DFT results

We ran the study of doping limits (r2SCAN, against HSE06's band edges) on AgZnInSe3 (space group C2221, orthorhombic) and found that its p-type doping limit above the valence-band top is 0.37 eV and its n-type doping limit below the conduction-band bottom is -0.05 eV.
We ran the study of doping limits (r2SCAN+rVV10, against HSE06's band edges) on PtS2 (space group R-3m, rhombohedral) and found that its p-type doping limit above the valence-band top is -0.67 eV and its n-type doping limit below the conduction-band bottom is -0.68 eV.